r2SCAN meta-GGA run on Sr2Y2Fe4O11 [Pm] finished: maximum atomic magnetic moment μ_max = 3.70 μ_B, magnetic polarization J = 0.00 T, E(lowest non-FM order) − E(FM) = -365 meV per magnetic atom
r2SCAN meta-GGA run on CoVB8 [Fdd2] finished: maximum atomic magnetic moment μ_max = 0.52 μ_B, magnetic polarization J = 0.09 T, unsigned degree of spin polarisation at EF = 13 %, E(lowest non-FM order) − E(FM) = 15 meV per magnetic atom
r²SCAN+U run on Cr2AgOF5 [P4/mbm] finished: maximum atomic magnetic moment μ_max = 2.34 μ_B, magnetic polarization J = 0.00 T, E(lowest non-FM order) − E(FM) = -65 meV per magnetic atom
r2SCAN meta-GGA run on Co2Ni4K3Te6 [Immm] (remark: the magnetic order is undecided) finished: maximum atomic magnetic moment μ_max = 1.98 μ_B, magnetic polarization J = 0.00 T, unsigned degree of spin polarisation at EF = 0.0 %, E(lowest non-FM order) − E(FM) = -2 meV per magnetic atom
r2SCAN meta-GGA run on CuGdF6 [I4/m] finished: maximum atomic magnetic moment μ_max = 6.80 μ_B, magnetic polarization J = 0.45 T, E(lowest non-FM order) − E(FM) = -15 meV per magnetic atom
r2SCAN meta-GGA run on FeNb5B2 [I4/mcm] finished: maximum atomic magnetic moment μ_max = 2.10 μ_B, magnetic polarization J = 0.00 T, unsigned degree of spin polarisation at EF = 0.0 %, E(lowest non-FM order) − E(FM) = -74.1 meV per magnetic atom
r2SCAN meta-GGA run on PtPdNi4 [C2/m] finished: maximum atomic magnetic moment μ_max = 0.92 μ_B, E(lowest non-FM order) − E(FM) = 68 meV per magnetic atom
r²SCAN+U run on Cr2Cd2O5 [C2/m] finished: maximum atomic magnetic moment μ_max = 2.45 μ_B, magnetic polarization J = 0.00 T, E(lowest non-FM order) − E(FM) = -6 meV per magnetic atom
r2SCAN meta-GGA run on Cu7O6 [R-3m] finished: maximum atomic magnetic moment μ_max = 0.92 μ_B, magnetic polarization J = 0.00 T, E(lowest non-FM order) − E(FM) = -7 meV per magnetic atom
r2SCAN meta-GGA run on CoFe3Lu2 [Pmna] finished: maximum atomic magnetic moment μ_max = 2.60 μ_B, magnetic polarization J = 0.88 T, unsigned degree of spin polarisation at EF = 1 %, E(lowest non-FM order) − E(FM) = 150 meV per magnetic atom
r²SCAN+U run on InNiNaF6 [P4_2nm] (remark: the magnetic order is undecided) finished: maximum atomic magnetic moment μ_max = 1.76 μ_B, magnetic polarization J = 0.20 T, E(lowest non-FM order) − E(FM) = 0.0 meV per magnetic atom
r2SCAN meta-GGA run on CoCrSi [Pnma] finished: maximum atomic magnetic moment μ_max = 2.72 μ_B, magnetic polarization J = 0.00 T, E(lowest non-FM order) − E(FM) = -255 meV per magnetic atom